PBEsol ΔSCF on r²SCAN+rVV10 geometries predicts that a surface Hf atom (bonded to 4 O and 2 F, and to F of the adsorbate; 3.2 Å below the adsorbate-free surface's top heavy atom) beside intact adsorbed SiF4 on F-terminated amorphous HfO2 (6.7 F nm⁻²) (coverage 0.84 per nm²) (remark: its lab check passed, but had no case like this; one small patch, and a learned potential made the glass; the surface is metastable, as it has a lower form; its calibration, in a metal, may not carry over; a bond of the surface opens; less sure for a transition metal in a compound) has a Hf 4f7/2 core-level binding energy (CLBE, from the surface's pre-adsorption vacuum level, aligned to one measured peak) of 22.50 eV.